DFT results

When Al₃Pa(211) surface [Pm3̄m, no. 221] is calculated with r2SCAN, the γ_surf is 1.43 J m⁻².
When the (01-12) surface of HfAl2Ge2 [P-3m1] is calculated with r2SCAN, the γ_surf is 0.75 J m⁻².
We ran r²SCAN+rVV10 on RhPr₃Te₄(103) surface [I4̄2d, no. 122] and found that its γ_surf is 0.87 J m⁻².
When InRu₂Y₃(010) surface [Cmcm, no. 63] is calculated with r²SCAN+rVV10, the γ_surf is 1.35 J m⁻².
We ran r2SCAN on W₂TiO₆(021) surface [P2₁/c, no. 14] and found that its γ_surf is 1.29 J m⁻².
When IrRuY₂(111) surface [P4/mmm, no. 123] is calculated with r2SCAN, the γ_surf is 1.76 J m⁻².
When a (100) slab of LuAP (lutetium orthoaluminate) is calculated with r2SCAN, the γ_surf is 1.75 J m⁻².
We ran r²SCAN+rVV10 on the (112) surface of LiReO2F4 [P-421m] and found that its γ_surf is 0.26 J m⁻².
When BeB₁₀C₄(111̄) surface [C2, no. 5] is calculated with r2SCAN (remark: may be polar), the γ_surf is 2.65 J m⁻².
We ran r2SCAN on Al₁₆Li₁₅O₃₂(101̄1) surface [R3̄m, no. 166] and found that its γ_surf is 1.10 J m⁻².
We ran r2SCAN on Si₅O₄N₄(110) surface [Pca2₁, no. 29] and found that its γ_surf is 2.18 J m⁻².
When Al₆Be₂Ru₃Hf(202̄1) surface [P6/mmm, no. 191] is calculated with r2SCAN, the γ_surf is 1.75 J m⁻².
When RbSiF₅(001) surface [C2, no. 5] is calculated with r²SCAN+rVV10, the γ_surf is 0.04 J m⁻².
When the (110) surface of TlVO3 [Pbcm] is calculated with r2SCAN, the γ_surf is 0.27 J m⁻².
We ran r2SCAN on a (511) slab of Rb₂PtI₆ (rubidium hexaiodoplatinate(IV)) [Fm3̄m, no. 225] (remark: perhaps lowered by a distortion) and found that its γ_surf is 0.14 J m⁻².
When AsSBr(106̄) surface [P2₁/c, no. 14] is calculated with r²SCAN+rVV10, the γ_surf is 0.21 J m⁻².
We ran r2SCAN on MoW₂Ta(111) surface [C2/m, no. 12] and found that its γ_surf is 3.59 J m⁻².
We ran r2SCAN on Ga₁₈GdB₅N₂₄(012) surface [P1, no. 1] and found that its γ_surf is 1.50 J m⁻².
We ran r2SCAN on RhCu₂SiS₄(102) surface [I4̄2m, no. 121] and found that its γ_surf is 0.44 J m⁻².
When RaB₂O₄(101̄4) surface [R3c, no. 161] is calculated with r²SCAN+rVV10 (remark: may be polar), the γ_surf is 0.59 J m⁻².
We ran r2SCAN on Al₃CuLu₂(0001) surface [R3̄m, no. 166] and found that its γ_surf is 1.65 J m⁻².
We ran r2SCAN on OsW₃Zr₂(0001) surface [R3̄m, no. 166] and found that its γ_surf is 3.08 J m⁻².
When BeGeAs₂(320) surface [Pca2₁, no. 29] is calculated with r2SCAN, the γ_surf is 0.91 J m⁻².
When RuCo₉Fe₂(202̄1) surface [P3̄m1, no. 164] is calculated with r2SCAN, the γ_surf is 2.47 J m⁻².
When alpha-aluminum(III) oxide(011̄2) surface [R3̄c, no. 167] is calculated with r²SCAN+U, the γ_surf is 1.94 J m⁻². In experiments on Al2O3 (R-3c), the mean surface energy is 1 J/m² (from equilibrium with liquid nickel, sessile drop).
When ZrZn₆Ba₆S₁₄(100) surface [I4/mcm, no. 140] is calculated with r2SCAN, the γ_surf is 0.61 J m⁻².
We ran r2SCAN on Hf₃CdB₄Bi(0001) surface [P3m1, no. 156] and found that its γ_surf is 0.19 J m⁻².
We ran r2SCAN on Ni₂Zr₂Sc(203̄) surface [C2/m, no. 12] (NSP calculation) and found that its γ_surf is 1.70 J m⁻².
When RuHf₁₆Zn₁₅O₄₈(001) surface [P1, no. 1] is calculated with r2SCAN, the γ_surf is 1.56 J m⁻².
We ran r²SCAN+rVV10 on AlMg₃CuTe₅(101) surface [P1, no. 1] and found that its γ_surf is 0.57 J m⁻².
When YBa₇F₁₇(110) surface [F4̄3m, no. 216] is calculated with r2SCAN, the γ_surf is 0.45 J m⁻².
When the (112) surface of TaWPt2 [I-4m2] is calculated with r2SCAN, the γ_surf is 2.10 J m⁻².